Calculated properties

Crystal, Case, Functional, Remark, Result
amorphous In-Ga-Zn-O (In:Ga:Zn = 2:1:2), "O atom (bonded to 3 In and 1 Zn; 3.20 Å from the defect) at interstitial H (charge -1; as H on metal; nearest metals Ga at 1.7 Å, In at 1.9 Å, In at 3.0 Å, Ga at 3.0 Å and In at 3.2 Å)", r2SCAN, such values missed their lab check; a learned potential made the glass; usually not the lowest form at this charge, quadrupole coupling C_Q of ¹⁷O 1.90 MHz; field-gradient asymmetry η 0.17
amorphous indium zinc oxide with an atomic In:Zn ratio of 1:2, "O atom (bonded to 1 In and 3 Zn; 3.69 Å from the defect) at interstitial H (charge +1; as a hydroxyl; nearest metals Zn at 2.4 Å, Zn at 2.6 Å, Zn at 2.6 Å, Zn at 2.6 Å and Zn at 2.7 Å)", LAK on r²SCAN geometries, such values missed their lab check; a learned potential made the glass; the structure isn't a minimum in HSE06, quadrupole coupling C_Q of ¹⁷O 1.71 MHz
amorphous InGaZnO4 generated with a cooling rate of 270 K/ps, "O atom (bonded to 2 In and 1 Ga at 1.92 to 2.21 Å), pristine structure from quench run 4", HSE06 on r²SCAN geometries, "such values missed their lab check; a learned potential made the glass; the sign means little, as η is near 1", quadrupole coupling C_Q of ¹⁷O 5.34 MHz
amorphous In-Ga-Zn oxide (In:Ga:Zn = 2:2:1), "O atom (bonded to 2 In and 1 Ga at 1.85 to 2.15 Å), defect-free, quenched sample 6", LAK on r²SCAN geometries, such values missed their lab check; a learned potential made the glass, quadrupole coupling C_Q of ¹⁷O 2.50 MHz
amorphous indium zinc oxide with an atomic In:Zn ratio of 2:1, "O atom (bonded to 3 In and 1 Zn; 3.24 Å from the defect) at an O vacancy (charge 0; the missing O was bonded to 3 In; nearest metals In at 1.6 Å, In at 2.0 Å, In at 2.3 Å, In at 3.6 Å and In at 3.6 Å)", LAK on r²SCAN geometries, such values missed their lab check; a learned potential made the glass; it may ionize in a larger cell, quadrupole coupling C_Q of ¹⁷O -2.60 MHz
amorphous In-Ga-Zn-O (In:Ga:Zn = 2:1:1), "O atom (bonded to 2 Ga and 1 Zn; 3.63 Å from the defect) at interstitial H (charge -1; as a hydroxyl; nearest metals In at 2.6 Å, In at 2.6 Å, Ga at 2.6 Å, In at 3.0 Å and In at 3.1 Å)", r2SCAN, "such values missed their lab check; a learned potential made the glass; it may ionize in a larger cell; metals trap two of the electrons, and in HSE06 such forms are almost never as stable as charge +1; includes a lasting rearrangement of the glass", quadrupole coupling C_Q of ¹⁷O 4.37 MHz; field-gradient asymmetry η 0.47
amorphous In-Ga-Zn-O (In:Ga:Zn = 1:3:2), "O atom (bonded to 1 In, 1 Ga and 2 Zn at 1.88 to 2.18 Å), pristine structure from quench run 5", r²SCAN with semicore states, such values missed their lab check; a learned potential made the glass, quadrupole coupling C_Q of ¹⁷O 2.44 MHz
amorphous In-Ga oxide (In:Ga = 1:1), "O atom (bonded to 2 In and 1 Ga; to 3 In and 1 Ga without the defect; 3.24 Å from the defect) at an O vacancy (charge 0; the missing O was bonded to 2 In and 1 Ga; nearest metals In at 1.6 Å, In at 1.8 Å, Ga at 2.2 Å, Ga at 3.6 Å and Ga at 3.7 Å)", r2SCAN, such values missed their lab check; a learned potential made the glass, quadrupole coupling C_Q of ¹⁷O 3.63 MHz; field-gradient asymmetry η 0.46
amorphous In-Ga oxide (In:Ga = 3:1), "O atom (bonded to 4 In; 3.20 Å from the defect) at an O vacancy (charge 0; the missing O was bonded to 3 In and 1 Ga; nearest metals In at 1.9 Å, In at 2.2 Å, In at 2.5 Å, Ga at 3.1 Å and Ga at 3.5 Å)", HSE06 on r²SCAN geometries, such values missed their lab check; a learned potential made the glass; it may ionize in a larger cell; includes a lasting rearrangement of the glass, quadrupole coupling C_Q of ¹⁷O -2.95 MHz
amorphous In-Ga-Zn-O (In:Ga:Zn = 3:1:2), "O atom (bonded to 1 Ga and 3 Zn; 3.49 Å from the defect) at interstitial H (charge -1; as H on metal; nearest metals Zn at 1.7 Å, In at 2.0 Å, Ga at 2.9 Å, Zn at 2.9 Å and Zn at 3.2 Å)", LAK on r²SCAN geometries, "such values missed their lab check; a learned potential made the glass; usually not the lowest form at this charge; the sign means little, as η is near 1", quadrupole coupling C_Q of ¹⁷O -3.17 MHz
amorphous In-Ga-Zn oxide (In:Ga:Zn = 3:1:1), "O atom (bonded to 2 In and 1 Zn; 2.14 Å from the defect) at interstitial H (charge +1; as a hydroxyl; nearest metals Ga at 2.5 Å, Zn at 2.6 Å, In at 2.7 Å, In at 2.9 Å and In at 3.1 Å)", HSE06 on r²SCAN geometries, such values missed their lab check; a learned potential made the glass, quadrupole coupling C_Q of ¹⁷O 3.30 MHz
amorphous indium zinc oxide with an atomic In:Zn ratio of 1:1, "O atom (bonded to 2 In and 1 Zn at 1.87 to 2.13 Å), pristine structure from quench run 4", LAK on r²SCAN geometries, such values missed their lab check; a learned potential made the glass, quadrupole coupling C_Q of ¹⁷O 2.88 MHz
amorphous In-Ga-Zn-O (In:Ga:Zn = 5:1:3), "O atom (bonded to 3 In and 1 Zn; 2.58 Å from the defect) at interstitial H (charge -1; as a hydroxyl; nearest metals Zn at 2.4 Å, Zn at 2.5 Å, In at 2.5 Å, In at 2.9 Å and In at 3.3 Å)", LAK on r²SCAN geometries, "such values missed their lab check; a learned potential made the glass; it may ionize in a larger cell; metals trap two of the electrons, and in HSE06 such forms are almost never as stable as charge +1; includes a lasting rearrangement of the glass", quadrupole coupling C_Q of ¹⁷O -1.53 MHz
amorphous In-Ga-Zn oxide (In:Ga:Zn = 1:1:4), "O atom (bonded to 3 In and 1 Zn at 2.01 to 2.21 Å), defect-free, quenched sample 4", HSE06 on r²SCAN geometries, such values missed their lab check; a learned potential made the glass, quadrupole coupling C_Q of ¹⁷O 1.71 MHz
amorphous In-Ga-Zn-O (In:Ga:Zn = 10:1:1), "O atom (bonded to 3 In; 3.94 Å from the defect) at interstitial H (charge -1; as H on metal; nearest metals In at 1.9 Å, In at 2.2 Å, In at 2.6 Å, In at 3.2 Å and In at 3.3 Å)", LAK on r²SCAN geometries, such values missed their lab check; a learned potential made the glass; usually not the lowest form at this charge, quadrupole coupling C_Q of ¹⁷O 4.49 MHz
amorphous In-Ga-Zn-O (In:Ga:Zn = 5:1:6), "O atom (bonded to 2 In and 2 Zn; 2.70 Å from the defect) at an O vacancy holding one H (charge +1; as H on metal; the missing O was bonded to 2 In and 2 Zn; nearest metals Zn at 1.9 Å, In at 2.0 Å, In at 2.2 Å, Zn at 2.4 Å and Zn at 3.0 Å)", r2SCAN, "such values missed their lab check; a learned potential made the glass; the sign means little, as η is near 1", quadrupole coupling C_Q of ¹⁷O 1.84 MHz; field-gradient asymmetry η 0.93
amorphous gallium zinc oxide with an atomic Ga:Zn ratio of 1:1, "O atom (bonded to 2 Ga and 1 Zn; 2.69 Å from the defect) at interstitial H (charge -1; as H on metal; nearest metals Zn at 1.7 Å, Zn at 1.9 Å, Ga at 2.4 Å, Ga at 3.2 Å and Zn at 3.3 Å)", r2SCAN, such values missed their lab check; a learned potential made the glass; usually not the lowest form at this charge, quadrupole coupling C_Q of ¹⁷O 4.58 MHz; field-gradient asymmetry η 0.30
amorphous In-Ga-Zn-O (In:Ga:Zn = 2:3:1), "O atom (bonded to 1 In, 1 Ga and 2 Zn at 1.96 to 2.21 Å), pristine structure from quench run 2", HSE06 on r²SCAN geometries, such values missed their lab check; a learned potential made the glass, quadrupole coupling C_Q of ¹⁷O -2.32 MHz
amorphous In-Ga-Zn-O (In:Ga:Zn = 4:2:3), "O atom (bonded to 2 In and 1 Ga; 3.18 Å from the defect) at interstitial H (charge +1; as a hydroxyl; nearest metals In at 2.7 Å, Ga at 2.7 Å, In at 2.8 Å, In at 2.8 Å and Ga at 3.2 Å)", LAK on r²SCAN geometries, "such values missed their lab check; a learned potential made the glass; the sign means little, as η is near 1", quadrupole coupling C_Q of ¹⁷O 2.93 MHz
amorphous indium gallium oxide with an atomic In:Ga ratio of 1:2, "O atom (bonded to 3 In and 1 Ga at 1.94 to 2.27 Å), pristine structure from quench run 2", r2SCAN, such values missed their lab check; a learned potential made the glass, quadrupole coupling C_Q of ¹⁷O -2.19 MHz; field-gradient asymmetry η 0.82
amorphous indium gallium oxide with an atomic In:Ga ratio of 1:5, "O atom (bonded to 3 Ga at 1.85 to 1.92 Å), pristine structure from quench run 1", LAK on r²SCAN geometries, such values missed their lab check; a learned potential made the glass, quadrupole coupling C_Q of ¹⁷O 4.35 MHz
amorphous Ga-Zn oxide (Ga:Zn = 5:1), "O atom (bonded to 2 Ga and 1 Zn at 1.85 to 2.00 Å), defect-free, quenched sample 1", r²SCAN with semicore states, such values missed their lab check; a learned potential made the glass, quadrupole coupling C_Q of ¹⁷O 5.28 MHz
glassy In2O3, "O atom (bonded to 3 In; 2.31 Å from the defect) at interstitial H (charge -1; as H on metal; nearest metals In at 1.8 Å, In at 1.9 Å, In at 2.8 Å, In at 2.9 Å and In at 3.5 Å)", LAK on r²SCAN geometries, such values missed their lab check; a learned potential made the glass; usually not the lowest form at this charge, quadrupole coupling C_Q of ¹⁷O 4.22 MHz